Simulation summary

At the r²SCAN-L level, Rh3Ta (P6_3/mmc) (remark: doubtful: it includes the strain energy of another functional's geometry) shows a formation energy of -0.55 eV per atom. At the DFT-PBEsol level, BaMg2AgIn (I4mm) shows a formation energy of -0.26 eV per atom. At the rVV10 level, Bi2SSb4Te8 (Cm) shows a formation energy of -0.18 eV per atom. At the PET-OMat-S (machine-learned potential) level, CuLa2Pd (Amm2) shows a formation energy of -0.50 eV per atom. At the r²SCAN-L level, Mo4Pd4Ti3V (I4mm) shows a formation energy of -0.33 eV per atom. According to MS2, AsPt10SbSc2 (I4/mmm) (remark: doubtful: it includes the strain energy of another functional's geometry) has a formation energy of -0.75 eV per atom. At the DFT-PBEsol level, Cd2Cs3Pb2Rb (Pm) shows a formation energy of -0.17 eV per atom. According to r²SCAN-L, Co4MgY (F-43m) has a formation energy of -0.17 eV per atom. According to r²SCAN+D3(BJ), an atomically thin sheet of Ac2Br2Si (P-3m1) (1L nanosheet) has a formation energy of -1.69 eV per atom. At the PET-OMat-S (machine-learned potential) level, Co3GaMg2 (P6_3/mmc) shows a formation energy of -0.14 eV per atom. At the rMS-RPBEl level, TaRhNi4 (F-43m) shows a formation energy of -0.30 eV per atom. At the rVV10 level, Pt2S2Se4Zr (P3m1) shows a formation energy of -0.75 eV per atom. According to DFT-HSE06, Ga2SeSi (I-42d) has a formation energy of -0.31 eV per atom. At the r²SCAN+SOC level, CaGe2PtSi (I4mm) (remark: doubtful: it includes the strain energy of another functional's geometry) shows a formation energy of -0.61 eV per atom. At the DFT-PBEsol level, PdScY (P-62m) shows a formation energy of -0.62 eV per atom. According to DFT (LDA), Hf2SSe3 (Pmn21) (remark: doubtful: it includes the strain energy of another functional's geometry) has a formation energy of -1.40 eV per atom. According to DFT (LDA), Al8FeOs2Ru (Pm) (remark: doubtful: it includes the strain energy of another functional's geometry) has a formation energy of -0.44 eV per atom. At the BEEF-vdW level, Co8Cu (I4/mmm) (remark: doubtful: it includes the strain energy of another functional's geometry) shows a formation energy of 0.06 eV per atom. According to DFT-PBEsol, Ag4InPd2Sb (Immm) has a formation energy of -0.13 eV per atom. At the MACE-MPA-0 (machine-learned potential) level, CoHfRuSc (P4mm) shows a formation energy of -0.58 eV per atom. According to DFT-HSE06, TaNbPd10Ag4 (Cmmm) has a formation energy of -0.39 eV per atom. According to DFT-HSE06, CoGe3La (I4mm) (remark: doubtful: it includes the strain energy of another functional's geometry) has a formation energy of -0.53 eV per atom. According to DFT-PBEsol, Br4NaTl3 (Cmmm) has a formation energy of -1.07 eV per atom. According to DFT-r2SCAN, Co2Ir (C2/m) has a formation energy of 0.00 eV per atom. According to DFT-PBEsol, AgPd5Sc4 (P4/mmm) has a formation energy of -0.78 eV per atom. At the DFT-r2SCAN level, RuPtO4 (P21/c) shows a formation energy of -0.90 eV per atom. According to r²SCAN+D3(BJ), PbSeTeZn (P3m1) has a formation energy of -0.39 eV per atom. At the MS-PBEl level, K2PtSeTe (C2/m) shows a formation energy of -0.86 eV per atom. According to DFT-r2SCAN, Ga4MgSr (P6/mmm) has a formation energy of -0.36 eV per atom. At the vdW-DF2 level, BaPdSb2Zn (P4/nmm) (remark: doubtful: it includes the strain energy of another functional's geometry) shows a formation energy of -0.47 eV per atom. At the DFT-PBEsol level, Al4As8Ga3In (C2) shows a formation energy of -0.35 eV per atom. At the PET-OMat-S (machine-learned potential) level, GeHfNi (P6_3mc) shows a formation energy of -0.72 eV per atom.